Q: What does N12 give for a neutral vacant Ca site (Va(Ca)) in tetragonal ordered Sr0.5Ca0.5RuGe (P4mm) (24-atom cell)?
A: The density of electronic states g(E) within roughly 0.4 eV on either side of the Fermi level is 0.586 states/eV per atom.

Task: estimate the rMS-RPBEl result for monoclinic PdPtSe4 (P21/c).
Answer: density of electronic states g(E) within roughly 0.4 eV on either side of the Fermi level 0.579 states/eV per atom

Task: estimate the DFT-PBEsol result for Ti substituting for Zr in ScZr4 (C2/m) (1 in 24).
Answer: density of electronic states g(E) within roughly 0.4 eV on either side of the Fermi level 1.406 states/eV per atom

Q: What does DFT (LDA) give for A15 Cr3Ge?
A: The density of electronic states g(E) within roughly 0.4 eV on either side of the Fermi level is 0.770 states/eV per atom.

Task: estimate the DFT-r2SCAN result for W-site Mo (Mo(W)) in tetragonal WFeCo2 (P4/mmm) (1 in 8).
Answer: density of electronic states g(E) within roughly 0.4 eV on either side of the Fermi level 0.768 states/eV per atom

Q: What does DFT-r2SCAN give for Bi-site Ge (Ge(Bi)) (8-fold site) in tetragonal CuHf2Bi3 (P-4m2) (1 in 12)?
A: The density of electronic states g(E) within roughly 0.4 eV on either side of the Fermi level is 0.548 states/eV per atom.

Q: What does r2SCAN+rVV10 give for monoclinic InB4P3Sb2 (Cm)?
A: The density of electronic states g(E) within roughly 0.4 eV on either side of the Fermi level is 0.076 states/eV per atom.

Task: estimate the HISS result for NbCuAl2 (P4/mmm).
Answer: density of electronic states g(E) within roughly 0.4 eV on either side of the Fermi level 0.197 states/eV per atom

Task: estimate the DFT-PBEsol result for tetragonal SrPtAl6 (P4/mmm) (remark: doubtful).
Answer: density of electronic states g(E) within roughly 0.4 eV on either side of the Fermi level 0.279 states/eV per atom

Task: estimate the optB88-vdW result for O-site N (N(O)) in tetragonal BaCuO2 (P4/mmm) (1 in 16) (remark: doubtful).
Answer: density of electronic states g(E) within roughly 0.4 eV on either side of the Fermi level 0.419 states/eV per atom

Q: What does DFT-r2SCAN give for Hf-site Zr (Zr(Hf)) in rhombohedral Hf2Ta2V3C7 (R-3m) (16.7% Zr)?
A: The density of electronic states g(E) within roughly 0.4 eV on either side of the Fermi level is 0.411 states/eV per atom.

Task: estimate the v2-sregTM result for monoclinic CaAgGa4 (C2/m).
Answer: density of electronic states g(E) within roughly 0.4 eV on either side of the Fermi level 0.346 states/eV per atom